Calculated properties

- host O atom near the interface of a-Al$_2$O$_3$ on a-InGaZn$_4$O$_7$, 0.4 Å into the amorphous Al2O3 from interface 2, total charge +1, reaction: O-H → H on another O, sought towards the channel's middle: r²SCAN + transition-state theory with a kT/h prefactor (remark: one path at one site in one model; not checked against measurements) decadic logarithm of the forward rate constant in 1/s, corrected for zero-point energy, at 125 °C 10.4, decadic logarithm of the forward rate constant in 1/s, corrected for zero-point energy, at 400 °C 11.6, log10 of the backward rate constant in s⁻¹, including ZPE correction, at 125 °C 7.9, log10 of the backward rate constant in s⁻¹, including ZPE correction, at 400 °C 10.2
- surface of dried amorphous SiO$_2$, with exposed Si atoms under strain and 1.4 free OH per square nanometre, O atom (in CH3O; bonded to C, and to Si of the surface; accepting an H bond from O) of reacted Hf(OMe)4 (split into C3H9HfO3 (on O and Si) and CH3O (on Si)), adsorbed at a surface density of 0.69 × 10¹⁴ per cm²: r²SCAN+rVV10 (remark: one small patch, and a learned potential made the glass; the surface is metastable, as it has a lower form; other products may be lower) O-C bond distance 1.44 Å, O–Si(surf) bond length 1.63 Å, H···A distance as acceptor A in O–H···A 1.97 Å, vertical position with respect to the top non-H surface atom prior to adsorption -0.4 Å
- S substituting for Si at the (112)[1-10] symmetric tilt grain boundary in C11b WSi2, one solute atom per 0.82 nm²: DFT-PBEsol (remark: not checked against measurements) Rice-Wang change in work of separation per solute atom, solute at its most stable site on either fracture surface (negative if embrittling) -0.99 eV
- clean m-HfO$_2$(001), C atom (bonded to O and 2 C, and to O of the surface) of intact adsorbed acetylacetone (enol), adsorbed at a surface density of 0.95 × 10¹⁴ per cm²: r²SCAN ΔSCF on r²SCAN+rVV10 geometries (remark: not checked against measurements; the surface is metastable, as it has a lower form; at best metastable, as a reacted form is lower; a bond of the surface opens) C 1s binding energy shift vs. gas-phase acetylacetone (reference C bonded to O and 2 C, bond lengths to non-H atoms 1.25, 1.43 and 1.50 Å) 0.71 eV, initial-state part of the C 1s shift (relative to C bonded to O and 2 C in gaseous Hacac, 1.25, 1.43 and 1.50 Å from its heavy neighbours) 1.88 eV, final-state (screening) part of the C 1s shift (relative to C bonded to O and 2 C in gaseous Hacac, 1.25, 1.43 and 1.50 Å from its heavy neighbours) -1.17 eV